DFT results

Q: What does r2SCAN give for Sc₂NiZn₃ (R-3m, rhombohedral)?
A: The unscreened plasma energy of free electrons is 4.72 eV, the least unscreened plasma energy over polarisations is 4.55 eV, the lowest plasmon is 13.54 eV, the plasmonic quality −ε1/ε2 at 633 nm is 0.27, the sunlight absorbed by an opaque piece is 39 % and the daylight through a 10 nm film is 27 %.

Task: estimate the r2SCAN+U result for CaLaNiO₄ (I4mm, tetragonal).
Answer: unscreened plasma energy of free electrons 2.10 eV, least unscreened plasma energy over polarisations 0.73 eV, lowest plasmon 1.73 eV, width of clear window above plasmon 0.00 eV, sunlight absorbed by an opaque piece 75 % and daylight through a 10 nm film 82 %

Q: What does r2SCAN give for Cu₆Ga (R-3, rhombohedral)?
A: The unscreened plasma energy of free electrons is 8.15 eV, the least unscreened plasma energy over polarisations is 8.00 eV, the lowest plasmon is 14.24 eV, the plasmonic quality −ε1/ε2 at 633 nm is 2.2, the sunlight absorbed by an opaque piece is 20 % and the daylight through a 10 nm film is 43 %.

Task: estimate the r2SCAN result for SrPdGa₃ (I4mm, tetragonal).
Answer: unscreened plasma energy of free electrons 5.85 eV, least unscreened plasma energy over polarisations 5.36 eV, lowest plasmon 12.69 eV, plasmonic quality −ε1/ε2 at 633 nm 1.2, sunlight absorbed by an opaque piece 30 % and daylight through a 10 nm film 32 %

Task: estimate the r2SCAN result for Ca₅Mg₂Al (Pbam, orthorhombic).
Answer: unscreened plasma energy of free electrons 2.82 eV, least unscreened plasma energy over polarisations 2.58 eV, lowest plasmon 9.72 eV, plasmonic quality −ε1/ε2 at 633 nm 1.1, sunlight absorbed by an opaque piece 29 % and daylight through a 10 nm film 47 %

Q: What does r2SCAN give for Ba2Pd6AuB (R-3m)?
A: The unscreened plasma energy of free electrons is 2.69 eV, the sunlight absorbed by an opaque piece is 46 %, the daylight through a 10 nm film is 26 %, the width of hyperbolic range is 0.00 eV and the mean interband ε2 from 800 to 2500 nm is 29.

Task: estimate the r2SCAN result for Ca₂Ir₁₂P₇ (P-3, trigonal).
Answer: unscreened plasma energy of free electrons 2.28 eV, least unscreened plasma energy over polarisations 2.09 eV, lowest plasmon 21.79 eV, sunlight absorbed by an opaque piece 50 %, daylight through a 10 nm film 23 % and width of hyperbolic range 0.00 eV

Q: What does r2SCAN give for La₃Ni₄As₄ (Immm, orthorhombic)?
A: The unscreened plasma energy of free electrons is 2.31 eV, the least unscreened plasma energy over polarisations is 1.30 eV, the lowest plasmon is 14.64 eV, the sunlight absorbed by an opaque piece is 52 %, the daylight through a 10 nm film is 34 % and the width of hyperbolic range is 0.00 eV.